Computed values

SiO2(101) (α-cristobalite, 4.9 single silanols/nm²), band of the antisymmetric Si-O stretch of O bonded to two Si (one mode per cell) at the reacting site before the step O-SiMe3* + ZnEt2 → O-ZnEt* + SiMe3Et (earlier: SiMe3(NMe2) binds at O-H and loses NMe2 as HNMe2), 1.6 nm² cell by DFT (PBEsol) (remark: not checked against measurements; rough, from few k-points) → infrared intensity (per cell, summed over both in-plane directions) 10 km/mol
otherwise H-terminated Si(111), band of the umbrella of GeH3 bonded to Si (2 modes per cell) at the reacting site after the step Ge2H6(g) → GeH3* + GeH3* (at two neighbouring top atoms (bare Si and bare Si)), 1.2 nm² cell by DFT (PBEsol) (remark: not checked against measurements; the product may have lower forms; rough, from few k-points) → infrared intensity (per cell, summed over both in-plane directions) 1.0 km/mol
hydroxylated (0001) surface of α-Al2O3 at a bridging OH coverage of 15.3 nm⁻², band of the bend of OH bonded to two Al (mixed with the bend of CH bonded to two C; the 4th highest in wavenumber of 4 such; one mode per cell) at the reacting site after the step O-H* + Hf(MeCp)2Me(OMe) → O-Hf(MeCp)2(OMe)* + CH4, 1.4 nm² cell by DFT (PBEsol) (remark: not checked against measurements; the product may have lower forms; less sure, as it couples to atoms that were held) → infrared intensity (per cell, field normal to the surface) 0.7 km/mol
NH2/NH-terminated amorphous Si3N4 (4.3 NH2/nm², 4.3 NH/nm²), band of the rock of CH3 bonded to Si (mixed with the antisymmetric Si-N stretch of N bonded to three Si; skeletal bend at Si bonded to three C and N; the 2nd highest in wavenumber of 4 such; one mode per cell) at the reacting site after the step N-H* + SiMe3(NMe2) → N-SiMe3* + HNMe2, 1.2 nm² cell by rev-vdW-DF2 (remark: not checked against measurements; one small patch, and a learned potential made the glass; the product may have lower forms) → infrared intensity (per cell, field normal to the surface) 0.5 km/mol
amorphous InGaZnO4 with 6.9 OH per nm², band of the Ga-O stretch of O bonded to Ga and Si (mixed with the symmetric Si-C stretch of CH3 bonded to Si; Si-O stretch of O bonded to Ga and Si; one mode per cell) at the reacting site before the step O-H* + O-SiMe2(NMe2)* → (O)2SiMe2* + HNMe2 (earlier: SiMe2(NMe2)2 binds at O-H and loses NMe2 as HNMe2), 1.2 nm² cell by DFT (PBEsol) (remark: not checked against measurements; one small patch, and a learned potential made the glass) → infrared intensity (per cell, field normal to the surface) 0.1 km/mol
Ru(0001) with a (2×2) O adlayer at quarter-monolayer coverage in hcp hollows, band of the skeletal bend at N bonded to two C and two Ru (mixed with the antisymmetric Ru-N stretch of N bonded to two C and two Ru; the lower in wavenumber of 2 such; one mode per cell) at the reacting site after the step SiMe3(NMe2) → SiMe3* + NMe2*, 1.0 nm² cell by rev-vdW-DF2 (remark: not checked against measurements; the product may have lower forms) → infrared intensity (per cell, field normal to the surface) 0.0 km/mol
Ir(111) with no preadsorbed species, band of the bend of CH bonded to two C and Ir (mixed with the C-C stretch of CH bonded to two C and Ir; skeletal bend at CH bonded to two C and Ir; the 5th highest in wavenumber of 6 such; one mode per cell) at the reacting site after the step Pt(MeCp)Me3 → Pt(MeCp)Me2* + Me*, 1.0 nm² cell by r2SCAN+rVV10 (remark: not checked against measurements; other bonds also changed, which the equation doesn't show; the product may have lower forms) → infrared intensity (per cell, field normal to the surface) 0.8 km/mol
H/Si0.5Ge0.5(100)-(2×1) with two H per dimer (one on each atom), band of the Si-Si stretch of Si bonded to three C and Si (mixed with the motion of the slab's own bonds; one mode per cell) at the reacting site after the step Si-H* + SiMe3(NMe2) → Si-SiMe3* + HNMe2, 1.2 nm² cell by DFT (PBEsol) (remark: not checked against measurements; one random arrangement of the alloy; the product may have lower forms) → infrared intensity (per cell, field normal to the surface) 0.1 km/mol
bare InP(110), band of the symmetric N-C stretch of CH3 bonded to N (one mode per cell) at the reacting site after the step SiMe3(NMe2) → SiMe3* + NMe2*, 1.5 nm² cell by DFT (PBEsol) (remark: not checked against measurements; the product may have lower forms; rough, from few k-points) → infrared intensity (per cell, summed over both in-plane directions) 110 km/mol
H–Ge(111) (one Ge–H bond per surface Ge), band of the Ge-H stretch of GeH bonded to three Ge (5 modes per cell) at the reacting site before the step Ge-H* + MoO2Cl2 → Ge-MoO2Cl* + HCl, 1.2 nm² cell by r2SCAN+rVV10 (remark: not checked against measurements) → infrared intensity (per cell, field normal to the surface) 130 km/mol
Mo(110) with no preadsorbed species, band of the rock of CH3 bonded to Al and Mo (the lower in wavenumber of 2 such; one mode per cell) at the reacting site after the step AlHMe2 → AlMe2* + H*, 1.1 nm² cell by r2SCAN+rVV10 (remark: not checked against measurements; the product may have lower forms) → infrared intensity (per cell, field normal to the surface) 0.5 km/mol